DFT results

bare (101) surface of anatase TiO₂, N atom (bonded to H, N and C; donating an H bond to O) of intact adsorbed benzotriazole, surface concentration Γ = 0.86 nm⁻²
functional: r²SCAN ΔSCF on r²SCAN+rVV10 geometries
remark: its lab check passed, but had no case like this
EB(N 1s) (adsorbate-free surface E_vac = 0, calibrated to one experimental line): 406.25 eV

amorphous InGaZnO4 with 6.9 OH per nm², N atom (in C4H12N2Zr; bonded to 2 C and Zr, and to Ga of the surface) of the adsorbed product of the step O-H* + O-Zr(NMe2)3* → (O)2Zr(NMe2)2* + HNMe2 (earlier: Zr(NMe2)4 binds at O-H and loses NMe2 as HNMe2), coverage 0.86 per nm²
functional: r²SCAN ΔSCF on r²SCAN+rVV10 geometries
remark: its lab check passed, but had no case like this; one small patch, and a learned potential made the glass; the surface is metastable, as it has a lower form; the product may have lower forms
EB(N 1s) (adsorbate-free surface E_vac = 0, calibrated to one experimental line): 403.15 eV

beta-Si₃N₄ (101̄0) (clean surface), surface N atom (bonded to 3 Si, and to Al of the adsorbate; level with the adsorbate-free surface's top heavy atom) beside reacted AlCl3 (split into AlCl (on N) and 2 × Cl (on Si)), surface concentration Γ = 0.76 nm⁻²
functional: HSE06 ΔSCF on r²SCAN+rVV10 geometries
remark: its lab check passed, but had no case like this; other products may be lower
EB(N 1s) (adsorbate-free surface E_vac = 0, calibrated to one experimental line): 404.42 eV
N 1s CLS relative to the substrate component: 0.83 eV

amorphous HfO₂ surface with F at an areal density of 6.7 atoms/nm², N atom (bonded to 2 C and Si, and to Hf of the surface; one of 2 alike) of intact adsorbed SiMe2(NMe2)2, surface concentration Γ = 0.84 nm⁻²
functional: r²SCAN ΔSCF on r²SCAN+rVV10 geometries
remark: its lab check passed, but had no case like this; one small patch, and a learned potential made the glass; the surface is metastable, as it has a lower form
EB(N 1s) (adsorbate-free surface E_vac = 0, calibrated to one experimental line): 405.24 eV

clean GaN(101̄0) surface, N atom (in C4H13N2Si; bonded to 2 C and Si) of reacted SiH(NMe2)3 (split into C4H13N2Si (on Ga and N) and C2H6N (on Ga)), surface concentration Γ = 1.01 nm⁻²
functional: HSE06 ΔSCF on r²SCAN+rVV10 geometries
remark: its lab check passed, but had no case like this; other products may be lower
EB(N 1s) (adsorbate-free surface E_vac = 0, calibrated to one experimental line): 403.68 eV
N 1s CLS relative to the substrate component: 1.89 eV

clean Ru(0001) surface, N atom (bonded to 2 C and Si; one of 2 alike) of intact adsorbed SiH2(NEt2)2, surface concentration Γ = 0.63 nm⁻²
functional: r²SCAN ΔSCF on r²SCAN+rVV10 geometries
remark: its lab check passed, but had no case like this; at best metastable, as a reacted form is lower
N 1s core-level binding energy (CLBE, Fermi-level reference, aligned to one measured peak): 398.34 eV

clean Cu(111) surface, N atom (in C2H5N; bonded to 2 C, and to Cu of the surface) of the adsorbed product of the step NMe2* → MeN=CH2* + H* (earlier: NMe2 is adsorbed alone), surface concentration Γ = 1.14 nm⁻²
functional: r²SCAN ΔSCF on r²SCAN+rVV10 geometries
remark: its lab check passed, but had no case like this; the product may have lower forms
N 1s core-level binding energy (CLBE, Fermi-level reference, aligned to one measured peak): 399.09 eV

α-cristobalite SiO2(101) with 4.9 single silanols per nm², N atom (in C4H13N2OSi; bonded to 2 C and Si; one of 2 alike) of the adsorbed product of the step O-SiH(NMe2)2* + H2O2 → O-Si(NMe2)2(OH)* + H2O (earlier: SiH(NMe2)3 binds at O-H and loses NMe2 as HNMe2), coverage 0.61 per nm²
functional: PBEsol ΔSCF on r²SCAN+rVV10 geometries
remark: its lab check passed, but had no case like this; the product may have lower forms
EB(N 1s) (adsorbate-free surface E_vac = 0, calibrated to one experimental line): 404.42 eV

fully oxygen-covered TiN(111), with the O adatoms extending the N sublattice and a third of them carrying H, N atom (in C8H27HfN4; bonded to H, 2 C and Hf; donating an H bond to O; one of 3 alike) of reacted Hf(NMe2)4 (turned into C8H27HfN4 (with H3 from the slab, on O)), surface concentration Γ = 0.62 nm⁻²
functional: RPBE ΔSCF on r²SCAN+rVV10 geometries
remark: its lab check passed, but had no case like this; an idealized termination; other products may be lower; the hole is probably overscreened in this small cell
N 1s core-level binding energy (CLBE, Fermi-level reference, aligned to one measured peak): 400.96 eV
N 1s CLS relative to the substrate component: 3.74 eV

clean c-TaN(100) with a distorted structure, N atom (bonded to 2 C and Si, and to Ta of the surface; one of 2 alike) of intact adsorbed SiH(NMe2)3, surface concentration Γ = 0.65 nm⁻²
functional: r²SCAN ΔSCF on r²SCAN+rVV10 geometries
remark: its lab check passed, but had no case like this; the thin slab distorts; the surface is metastable, as it has a lower form; the slab is probably too thin, so it may be 0.4 eV off; the hole is probably overscreened in this small cell
N 1s core-level binding energy (CLBE, Fermi-level reference, aligned to one measured peak): 399.54 eV
N 1s CLS relative to the substrate component: 1.11 eV
N 1s final-state shift vs. the substrate line: 1.32 eV

clean Ir(111) surface, N atom (bonded to C and W, and to Ir of the surface) of intact adsorbed W(NtBu)2(NMe2)2, surface concentration Γ = 0.63 nm⁻²
functional: r²SCAN ΔSCF on r²SCAN+rVV10 geometries
remark: its lab check passed, but had no case like this
N 1s core-level binding energy (CLBE, Fermi-level reference, aligned to one measured peak): 397.44 eV